First-principles data

We ran DFT (PBEsol) on an isolated Mo atom on Cu(100) precovered with 1/4 monolayer of C (remark: the same calculation in r2SCAN+rVV10 missed its lab check on metal adatoms; the adatom is metastable, as it's lower once it enters or rearranges the surface; the added element's arrangement is assumed) and found that its adsorption energy from the free atom (negative if bound) is -4.403 eV.
We ran DFT (PBEsol) on an isolated Mo adatom on Ru(0001) whose top layer contains Mn at a fraction of 1/4 (remark: the same calculation in r2SCAN+rVV10 missed its lab check on metal adatoms; the added element's arrangement is assumed) and found that its adsorption energy from the free atom (negative if bound) is -6.210 eV.